{"compound": "Ba3LaIr2O9", "space_group": "C2/c", "method": "r²SCAN", "resistivity times mean free path along worst axis [×10⁻¹⁶ Ω m²]": 159, "spin polarisation of current [%]": -82}
{"compound": "La2PdAu2", "space_group": "C2/m", "method": "r²SCAN", "resistivity times mean free path along worst axis [×10⁻¹⁶ Ω m²]": 33.5}
{"compound": "ScCr2Te4", "space_group": "C2/m", "method": "r2SCAN+rVV10", "resistivity times mean free path along worst axis [×10⁻¹⁶ Ω m²]": 68.5, "spin polarisation of current [%]": 100}
{"compound": "V4C3As", "space_group": "P6_3/mmc", "method": "r²SCAN", "resistivity times mean free path along worst axis [×10⁻¹⁶ Ω m²]": 14.0}
{"compound": "YPd12Sn3", "space_group": "P4/mmm", "method": "r²SCAN", "resistivity times mean free path along worst axis [×10⁻¹⁶ Ω m²]": 78.9}
{"compound": "AgSn5", "space_group": "Cmmm", "method": "r²SCAN", "resistivity times mean free path along worst axis [×10⁻¹⁶ Ω m²]": 12.3}
{"compound": "YGa6Al5", "space_group": "Cmmm", "method": "r²SCAN", "resistivity times mean free path along worst axis [×10⁻¹⁶ Ω m²]": 11.3}
{"compound": "Hf3Se2", "space_group": "I4/mmm", "method": "r2SCAN+rVV10", "resistivity times mean free path along worst axis [×10⁻¹⁶ Ω m²]": 125}
{"compound": "Sc2Pt4GaAl", "space_group": "P4/mmm", "method": "r²SCAN", "resistivity times mean free path along worst axis [×10⁻¹⁶ Ω m²]": 10.2}
{"compound": "Ta2GaAl", "space_group": "Cmcm", "method": "r²SCAN", "resistivity times mean free path along worst axis [×10⁻¹⁶ Ω m²]": 30.3}
{"compound": "Sc6NiGa3", "space_group": "P2_1/m", "method": "r²SCAN", "resistivity times mean free path along worst axis [×10⁻¹⁶ Ω m²]": 48.3}
{"compound": "Pd2Se3", "space_group": "R-3c", "method": "r²SCAN", "resistivity times mean free path along worst axis [×10⁻¹⁶ Ω m²]": 20.3}
{"compound": "nickel(III) phosphate", "space_group": "C2", "method": "r2SCAN+U", "resistivity times mean free path along worst axis [×10⁻¹⁶ Ω m²]": 302, "spin polarisation of current [%]": 100}
{"compound": "Au3Ge", "space_group": "Pmm2", "method": "r²SCAN", "resistivity times mean free path along worst axis [×10⁻¹⁶ Ω m²]": 11.5}
{"compound": "NiPt3", "space_group": "Imm2", "method": "r²SCAN", "resistivity times mean free path along worst axis [×10⁻¹⁶ Ω m²]": 10.1, "spin polarisation of current [%]": 26}
{"compound": "Ba3Pd2Al9", "space_group": "Immm", "method": "r²SCAN", "resistivity times mean free path along worst axis [×10⁻¹⁶ Ω m²]": 27.7}
{"compound": "La2PtSi3", "space_group": "P6/mmm", "method": "r²SCAN", "resistivity times mean free path along worst axis [×10⁻¹⁶ Ω m²]": 23.8}
{"compound": "Sr2Au4Ga3Bi", "space_group": "P-4m2", "method": "r²SCAN", "resistivity times mean free path along worst axis [×10⁻¹⁶ Ω m²]": 31.8}
{"compound": "NbZnAl2", "space_group": "I-4m2", "method": "r²SCAN", "resistivity times mean free path along worst axis [×10⁻¹⁶ Ω m²]": 16.3}
{"compound": "Nb8Pd", "space_group": "I4/mmm", "method": "r²SCAN", "resistivity times mean free path along worst axis [×10⁻¹⁶ Ω m²]": 11.4}
{"compound": "HgIn3F3", "space_group": "P2_1/m", "method": "r2SCAN+rVV10", "resistivity times mean free path along worst axis [×10⁻¹⁶ Ω m²]": 132}
{"compound": "YZrTe3", "space_group": "C2/m", "method": "r2SCAN+rVV10", "resistivity times mean free path along worst axis [×10⁻¹⁶ Ω m²]": 45.4}
{"compound": "SrCaPtAg", "space_group": "Amm2", "method": "r²SCAN", "resistivity times mean free path along worst axis [×10⁻¹⁶ Ω m²]": 32.4}
{"compound": "CaNi4Ir2", "space_group": "I4/mmm", "method": "r²SCAN", "resistivity times mean free path along worst axis [×10⁻¹⁶ Ω m²]": 16.8}